Simulation summary

crystal	symmetry	system	method	remark	result	measured
Al adatom on free-standing monolayer 2H-WSe2	-	-	DFT-HSE06	such values missed their lab check	donor level (0/+1) above Ev 1.55 eV; donor ionization energy (0/+1) 0.52 eV; CTL (+1/0) w.r.t. vacuum -3.92 eV; acceptor ionization energy (-1/0) 2.21 eV; acceptor level (-1/0) below Ec -0.14 eV; CTL (0/-1) w.r.t. vacuum -3.26 eV	-
ZnInGaO4 (indium gallium zinc oxide)	R3m	Li on the Ga site (Li_Ga)	DD-RSH-CAM	the carriers may be the host's own; a charge may not be stable; the host's gap may be too wide	double donor level (+1/+2) above Ev 1.14 eV; double donor level (+1/+2) below Ec 3.32 eV	-
monoclinic HfO2	P21/c	interstitial F, net spin 1 μB at charge 0 and 0 μB at charge -1, in a metastable form at charge 0	HISS	this method missed its lab check	acceptor ionization energy (-1/0) 1.74 eV; acceptor level (-1/0) below Ec 4.83 eV	-
3C-silicon carbide	F-43m	Cr on the Si site (Cr_Si), in its lowest form at each charge	DFT-r2SCAN	not checked against measurements	donor level (0/+1) above Ev 0.07 eV; pressure coefficient of the energy separation from the VBM up to the (+1/0) level 10 meV/GPa; rate of change with pressure of EC − ET for the (+1/0) level -13 meV/GPa	SiC (6H, P63mc): defect level below the conduction band = 0.54 eV (for Cr, donor)
intralayer interstitial Cr in free-standing monolayer MoS2 (2H phase)	-	-	r2SCAN+rVV10 with spin–orbit coupling	the same atoms are lower as another defect; such values missed their lab check	donor level (0/+1) above Ev 0.23 eV; donor ionization energy (0/+1) 1.50 eV; CTL (+1/0) w.r.t. vacuum -5.89 eV; acceptor ionization energy (-1/0) 1.61 eV; acceptor level (-1/0) below Ec 0.12 eV; CTL (0/-1) w.r.t. vacuum -4.51 eV	-
HfZrO4 (HZO)	P-1	Si on the O site (Si_O), an ordered alloy, on the 2i site with 1 Hf + 2 Zr + 1 O neighbours at a mean 2.20 Å	DD-RSH-CAM	an unsure finite-size correction	transition level (+4/+6) above Ev 3.42 eV; transition level (+4/+6) below Ec 3.10 eV	-
substitutional vanadium (V on W) in free-standing 1L 2H-WS2	-	-	DFT-HSE06	such values missed their lab check	acceptor ionization energy (-1/0) 0.76 eV; acceptor level (-1/0) below Ec 1.61 eV; CTL (0/-1) w.r.t. vacuum -5.36 eV	-
ZrO2	Pca21	F on O's site, on the 4a site with 3 Zr + 1 O neighbours at a mean 2.23 Å	DD-RSH-CAM	this method missed its lab check	donor level (0/+1) above Ev 5.80 eV; donor ionization energy (0/+1) 0.67 eV	-
beta-gallium oxide	C2/m	Te on the O site (Te_O), on the O site with 3 Ga neighbours at a mean 1.91 Å, net spin 1 μB at charge +5 and 0 μB at charge +4	DD-r2SCAN	it has rearranged away from the named sites; one charge is never the lowest (negative U); the same atoms are lower as another defect; an unsure charge correction	transition level (+4/+5) above Ev 1.76 eV; transition level (+4/+5) below Ec 3.78 eV	-
beta-silicon nitride	-	interstitial N (N_i), net spin 1 μB at charge -2 and 0 μB at charge -3, in a metastable form at charge -2	DFT-HSE06	one charge is never the lowest (negative U); an unsure charge correction	triple acceptor level (-3/-2) above Ev 2.04 eV; triple acceptor level (-3/-2) below Ec 3.73 eV	-
vanadium-for-molybdenum substitution paired with an adjacent hydrogen adatom in free-standing 2H-phase monolayer MoTe2	-	-	r2SCAN+rVV10 with spin–orbit coupling	the same atoms are lower as another defect; such values missed their lab check	acceptor ionization energy (-1/0) 1.16 eV; acceptor level (-1/0) below Ec -0.12 eV; CTL (0/-1) w.r.t. vacuum -3.79 eV; double acceptor level (-2/-1) above Ev 1.73 eV; double acceptor level (-2/-1) below Ec -0.69 eV; CTL (-1/-2) w.r.t. vacuum -3.22 eV	-
wurtzite GaN	P63mc	Ge on Ga's site next to interstitial H, net spin 0 μB at charge +2 and 1 μB at charge +1, in a metastable form at charge +2	DFT-HSE06	one charge is never the lowest (negative U); the pair isn't bound at some charges	double donor level (+1/+2) above Ev 2.30 eV; double donor level (+1/+2) below Ec 0.91 eV	-